Computed values

## Np2NaS3 (space group #71)
r2SCAN meta-GGA results
nearest-neighbour bond length d(Na–S): 2.84 angstrom
nearest-neighbour bond length d(Np–S): 2.84 angstrom

## Rh7Sc3As4 (space group #12)
r2SCAN meta-GGA results
V/N: 15.8 A^3/atom

## Rb2NaRh3F12 (space group R-3m)
r2SCAN shifted to the HSE06 gap results
long-wavelength index of refraction: 1.64
high-frequency dielectric constant: 2.71
optical constant n at 589 nm: 1.69
long-wavelength refractive-index anisotropy: 0.057
Δn(589 nm): 0.086
Abbe coefficient: 20

## AgBa5Si2 (space group #140)
r2SCAN meta-GGA results
average net Bader charge per Ba atom: 0.99 e
average net Bader charge per Ag atom: -1.62 e
average net Bader charge per Si atom: -1.62 e

## Cr2MnTeO8 (space group #65)
HSE06 hybrid DFT results
maximum absolute site-projected moment within Mn spheres: 2.58 μ_B
maximum absolute site-projected moment within Cr spheres: 2.38 μ_B

## Ga2ZnCuRh4 (space group #123)
r2SCAN meta-GGA results
V/N: 13.2 A^3/atom

## palmierite-type lead(II) orthovanadate
HSE06 hybrid DFT results
theoretical minimum direct energy gap: 4.35 eV
theoretical E_gap with SO coupling: 4.01 eV
theoretical lowest direct bandgap including spin-orbit interaction: 4.06 eV

## InLaBa2Se5 (space group #36)
HSE06 hybrid DFT results
theoretical band-gap energy: 1.91 eV